orthorhombic Zr₄CN [Cmmm, no. 65]
functional: LAK
density of states within about 0.4 eV of the Fermi level: 0.521 states/eV per atom

tetragonal Pd₅Sn₇ [I4mm, no. 107], -4.5% uniaxial strain along [100]
functional: DFT-LDA
density of states within about 0.4 eV of the Fermi level: 0.382 states/eV per atom